the scandium tantalum oxide ScTaO₄ (P1̄, no. 2) was studied in DFT-r2SCAN, where its theoretical density equals 7.36 g/cm3, its decomposition energy (negative if stable) equals 15 meV atom⁻¹ and its cohesive energy per atom equals 7.36 eV atom⁻¹.

UZrIr6 (P4/mmm) was studied in DFT-r2SCAN, where its theoretical density equals 19.39 g/cm3, its decomposition energy (negative if stable) equals 12 meV atom⁻¹, its cohesive energy per atom equals 7.50 eV atom⁻¹ and its Fermi-level density of states equals 0.41 per eV per atom.